First-principles data

LiTlCuFeSe3 (space group Pma2) was studied in DFT-r2SCAN, where its atomic volume equals 23.1 Å³/atom.